Simulation summary

- LaAc3Fe4O12 (space group Pmc21): r2SCAN+U density 8.15 g/cc, energy relative to the most stable decomposition products 2 meV per atom
- rhombohedral Bi2Te3 (space group R-3m), no spin: r2SCAN+rVV10 density 7.59 g/cc, atomisation energy per atom 2.79 eV/atom; vs lab value: Bi2Te3 (R-3m): cohesive energy 2.34 eV per atom (heats of formation); Bi2Te3 (tellurobismuthite, R-3m): density 7.74 g/cm³
- ZrScLiO4 (space group P2/c, #13): r²SCAN density 4.00 g/cc, energy relative to the most stable decomposition products 25 meV per atom, atomisation energy per atom 6.67 eV/atom
- TiLaGe (space group P4/nmm, #129): r2SCAN+rVV10 density 6.11 g/cc, energy relative to the most stable decomposition products 14 meV per atom, atomisation energy per atom 5.13 eV/atom, N(EF) 0.85 per eV per atom